Computed values

* GaMe3 adsorbed on GaN(0001), with H on three in four of the top Ga atoms, associative (non-dissociative) adsorption at 0.95 nm⁻²: RPBE-D3//r²SCAN+rVV10 (remark: not checked against measurements; the slab has an unscreened polarization field; at best metastable, as a reacted form is lower in r2SCAN+rVV10; a bond of the surface opens) binding energy to the surface (negative if bound) -0.74 eV
* gas-phase protolysis Pt(MeCp)(CH3)3 + HCOOH → Pt(HCOO)(MeCp)(CH3)2 + CH4: ωB97M-V//ωB97X-D3(BJ) (remark: this method missed its lab check on transition metals' reaction enthalpies) Gibbs free energy of the products relative to the reactants at 100 °C and 1 bar -14.5 kJ mol⁻¹, Gibbs free energy of the products relative to the reactants at 200 °C and 1 bar -10.7 kJ mol⁻¹, Gibbs free energy of the products relative to the reactants at 300 °C and 1 bar -7.1 kJ mol⁻¹, Gibbs free energy of the products relative to the reactants at 400 °C and 1 bar -3.4 kJ mol⁻¹
* bixbyite indium(III) oxide (Ia-3, No. 206), complex formed by a missing In atom and a missing O atom, In site in a shell of 6 O, mean radius 2.19 Å, charge states +2 and +1 with net moments of 1 μB and 0 μB respectively: DD-r²SCAN (remark: one charge is never the lowest (negative U); the host also self-traps holes; from an extrapolated curve; such barriers missed their lab check, and real ones can be far lower) classical barrier to hole trapping by the defect in charge state +1, from configuration-coordinate curves 0.07 eV
* aqueous cleavage of the Si-O bond of Si(OH)3-OB(OH)3⁻ (a cluster model of borosilicate glass) by HO2⁻ (keeping its O-O bond), 3 additional explicit water molecules, 1 M etchant, associative mechanism: r²SCAN-D4/SMD//B3LYP-D4 (remark: this method missed its lab check; the change with temperature is unreliable; continuum solvation is poor at so high a charge) common logarithm of the transition-state theory (TST) rate per bond per second in 1 molar etchant at 80 °C 3.4